Simulation summary

1. hexagonal gallium(III) nitride, (Sn_Ga–V_N) defect complex, μ_tot(q = +1) = 1 μB, μ_tot(q = 0) = 0 μB: DFT-HSE06 ΔQ (+1/0) 3.54 amu^½ Å, largest shift in atomic position between the relaxed +1 and 0 charge states 0.23 Å
2. gaseous Si(nPr)(OMe)2, name: dimethoxo(propyl)silicon: binary-encounter-Bethe (BEB) theory on Hartree-Fock orbitals with an ωB97M-V threshold (remark: not checked against measurements) electron-impact total ionization cross section (TICS) at 8 eV 0.165 Å², electron-impact total ionization cross section (TICS) at 10 eV 0.495 Å², electron-impact total ionization cross section (TICS) at 12 eV 0.792 Å², electron-impact total ionization cross section (TICS) at 15 eV 2.21 Å², electron-impact total ionization cross section (TICS) at 20 eV 6.05 Å², electron-impact total ionization cross section (TICS) at 30 eV 12.3 Å²
3. TiC (titanium monocarbide) (Fm-3m), (100) cleavage, cleaved between atomic layers 2.16 Å apart, each surface terminated by both Ti and C: r2SCAN+rVV10 on r2SCAN geometries (remark: not checked against measurements) relaxed cleavage energy (sum over both faces, 1×1 cell) 4.14 J m-2, unrelaxed cleavage energy (total for both faces) 4.42 J m-2, maximum traction under rigid separation (estimated at the r2SCAN peak-traction opening) 33.2 GPa
4. ordered Hf0.5Zr0.5O2 (P21), Mg_Hf, atomically ordered alloy: DFT-r2SCAN Q_Bader(Mg), q = +2 1.77 e, Q_Bader(Mg), q = 0 1.77 e, Q_Bader(Mg), q = -2 1.78 e
5. Si(100)-(2×1), with one H on each dimer atom, etch step (*Si)2(*SiH)SiCl + Cl2(g) → (*Si)2SiCl2 + *SiHCl (Cl2 breaking the Si-Si dimer bond), 1.18 nm² cell: transition-state theory on HSE06-D3(BJ)//r2SCAN+rVV10 with a ωB97M-V cluster correction (remark: r2SCAN+rVV10 missed its lab check on barriers; a lower path may exist) log10 of the reaction rate per free site (s⁻¹) from the gas at 1 Torr and 25 °C -7.4, log10 of the reaction rate per free site (s⁻¹) from the gas at 1 Torr and 250 °C -3.0, log10 of the reaction rate per free site (s⁻¹) from the gas at 1 Torr and 600 °C -0.6, log10(k/s⁻¹) from the adsorbed state at 25 °C -1.8, log10(k/s⁻¹) from the adsorbed state at 250 °C 4.2, log10(k/s⁻¹) from the adsorbed state at 600 °C 7.5
6. *TiH(NH)F → *TiH(NH) + *F on the N/Ti-terminated TiN(100) facet: RPBE//rev-vdW-DF2 activation barrier relative to the adsorbed reactant 1.80 eV
7. Ni5Al3 (Cmmm), Ni_Al, Al site at Wyckoff position 2b, cell with a < b: PBEsol + dilute-defect thermodynamics (remark: not checked against measurements) effective defect formation energy in the stoichiometric compound at low temperature 0.46 eV
8. gas-phase dissociative ionization e⁻ + GaH2(NHtBu) → GaH2⁺ + NHtBu + 2 e⁻: CCSD(T)//ωB97X-D3(BJ) (remark: not checked against measurements) thermochemical threshold at 0 K 10.84 eV
9. SiO2/Si3N4, O atom (bonded to 2 Si at 1.61 Å with an angle of 143°; 5.2 Å into the amorphous SiO2 from the interface) in a stack: PBEsol ΔSCF on HSE06 geometries (remark: atoms' shifts narrowly missed their lab check; one small model of the interface) O 1s core-electron binding energy shift (ΔCEBE), with the a-SiO2 interior average set to zero -0.09 eV, O 1s binding energy shift without final-state screening, measured from the average line inside the amorphous SiO2 -0.12 eV, final-state (relaxation) component of the O 1s chemical shift referenced to the mean peak position inside the amorphous SiO2 0.03 eV
10. gas-phase reaction SiCl3(CH2CH2CH3) + cyclo[OSiH2OSiH2OSiH2] → SiCl2(CH2CH2CH3)(OSiH2OSiH2OSiH2Cl), second reactant: a molecular model of a siloxane ring of three Si; surface modeled: silica: ωB97X-D3(BJ) length of the reacting Si–Cl bond in the first reactant 2.04 Å, Si–Cl Mayer bond order in the first reactant (reacting bond) 1.20, Hirshfeld atomic charge on silicon in reactant 1 0.36 e, Si–O interatomic distance for the bond undergoing reaction in the second reactant 1.64 Å, Mayer bond order of the reacting Si-O bond in the second reactant 1.11, reaction-site Si charge in the second reactant from Hirshfeld population analysis 0.51 e
11. loss of H⁺ from the monoanion C6H7O7⁻ to form the dianion C6H6O7²⁻ in water, ligand, in any protonation state: citrate: r2SCAN-D4/SMD//B3LYP-D4 with no outer waters and a literature proton hydration energy (remark: the same calculation in ωB97M-V/SMD missed its lab check; the method's mean absolute error on like measurements is 3.4 log units) −log Ka at 25 °C 2.9
12. SiMe3Cl adsorbed on bare Ge(100), with buckled dimers (p(2×2)), coverage 0.78 per nm², intact: ωB97M-V//r2SCAN+rVV10 (remark: the same calculation in r2SCAN+rVV10 missed its lab check) binding energy to the surface (negative if bound) -0.74 eV
13. Ru(0001) surface with a 1/4 ML p(2×2) oxygen adlayer in hcp hollow sites, surface Ru atom (bonded to 9 Ru, and to Cl of the adsorbate; 1.2 Å below the adsorbate-free surface's top heavy atom; one of 2 alike) beside the adsorbed product of the step MoO2Cl2 → MoO2Cl* + Cl*, at a coverage of 0.99/nm²: r2SCAN ΔSCF on r2SCAN+rVV10 geometries (remark: its lab check passed, but had no case like this; the product may have lower forms) Ru 3d5/2 binding energy (referenced to the Fermi level, calibrated to one measured line) 279.55 eV, Ru 3d5/2 BE shift from the substrate signal -0.44 eV, ΔBE_initial(Ru 3d5/2) vs. substrate peak -0.37 eV, final-state contribution to the Ru 3d5/2 core-level shift relative to the substrate peak -0.07 eV
14. S-substitutional W in freestanding ML 2H-MoS2: rev-vdW-DF2 q at EF = E_VBM + Eg/2 0.00 e
15. indium-doped wurtzite AlN (25% of cation sites) with dopants only in alternate basal planes, fully relaxed Al36In12N48 supercell: r2SCAN+rVV10 (remark: this method missed its lab check) optical dielectric constant normal to the c-axis 4.79, electronic contribution-only relative permittivity ε∞,33, 3 ∥ c 5.03
16. Y on Si's site in a stack of amorphous SiO2 between Ru(0001) electrodes with 1.1 more O per nm², 2.6 Å from the electrode's outer plane at interface 1, at a site bonded to 4 O, 10.5×10¹³ per cm²: LAK (remark: one site in one model) Bader charge transfer from defect to electrode, in electrons gained by the electrode -0.29, QTAIM atomic charge of Y 2.20 e
17. an O vacancy near the interface of SiO2 on the polar faces of 4H-SiC, 3.1 Å into the amorphous SiO2 from interface 1, the Si face, (0001), of 4H-SiC against SiO2, at a site bonded to 2 Si, Fermi level at the VBM of 4H-SiC, against O2 molecules: HISS (remark: one site in one model; not checked against measurements) formation energy of the +2 charge state 4.25 eV, formation energy of the +1 charge state 5.72 eV, formation energy of the 0 charge state 6.24 eV
18. polar Pca2₁ phase of Hf0.5Zr0.5O2 with 3.12 cat.% Ce, fully relaxed, one Zr16Hf15CeO64 special quasirandom structure (SQS), single-domain, x_1 along the long axis and x_3 along P, with P referenced to fluorite: DFT-PBEsol (remark: not checked against measurements) piezoelectric stress coefficient e33 -1.50 C/m², piezoelectric stress coefficient e31 -1.53 C/m², piezoelectric stress coefficient e32 -1.60 C/m², piezoelectric stress coefficient e15 -0.22 C/m², piezoelectric stress coefficient e24 0.73 C/m²
19. electron-attachment-induced cleavage of vapor-phase RhOCl into neutral RhCl and the atomic oxygen anion: r2SCAN-D4//ωB97X-D3(BJ) (remark: not checked against measurements) thermochemical threshold at 0 K 2.83 eV
20. dissociation of adsorbed cyclo[CH(O)CHCHCHCH] into cyclo[CCHCH(O)CHCH]* and H* on Mo(321): RPBE//rev-vdW-DF2 (remark: not checked against measurements) reaction energy for separately adsorbed reactants and products 0.21 eV
21. the first transition state in the aqueous cleavage of the Ga-O bond of Ga(OH)F(H2O)-OGa(OH)2(H2O) (a cluster model of Ga2O3) by HF with H3O⁺, 3 further explicit waters, etchant at 1 mol/L, its parts already together, a path on which the metal first binds the new group; at this point: Ga-F forms: B3LYP-D4/C-PCM interatomic distance r(Ga-O) for the bond to the departing group 1.929 Å, imaginary frequency (absolute value) 65 cm^-1, length of the forming Ga–F bond 2.953 Å, forming bond–leaving group bond angle 75 °
22. otherwise H-saturated Si(001)(2×1), reaction SiCl4(g) → SiCl3* + Cl* (dissociative adsorption) at neighbouring atoms of two dimers in one row (bare Ge and bare Ge), surface cell area 2.36 nm²: transition-state theory on rev-vdW-DF2//r2SCAN+rVV10 (remark: r2SCAN+rVV10 missed its lab check on barriers; a barrierless path may exist) log10(k/s⁻¹) from the adsorbed state at 800 °C 11.2, log10(k/s⁻¹) from the adsorbed state at 1000 °C 11.3
23. a-HfO2 with a surface OH coverage of 6.7 per nm², (cyclopentadienyl)tris(dimethylamido)hafnium adsorbed on a full inhibitor layer of butyl(dimethylamino)dimethylsilane (bound by SiMe2(nBu)(NMe2) + H* → SiC6H15* + C2H7N; 2.5 per nm²), less one molecule per cell,, 1.19 nm² surface unit cell: transition-state theory on rev-vdW-DF2//r2SCAN+rVV10 (remark: not checked against measurements; one patch of a glass that a learned potential made; with estimated vibrations) Arrhenius desorption activation energy of the intact molecule at 250 °C 0.73 eV, log10 of the rate coefficient for molecular desorption in s⁻¹ at 150 °C 10.3, log10 of the rate coefficient for molecular desorption in s⁻¹ at 250 °C 12.0
24. clean Si(001)-2×1 with a single Sn atom immediately beneath the site, reaction Si2H6(g) → Si2H5* + H* (dissociative adsorption) at the two atoms of one dimer (bare Si and bare Si), surface cell area 2.36 nm²: r2SCAN+rVV10 (remark: this method missed its lab check on barriers) Ea from the adsorbed state 0.19 eV, transition state energy with respect to the isolated reactants -0.42 eV, reverse activation energy 2.02 eV, energetic span of the reaction path (largest rise from any state to a later one) 0.19 eV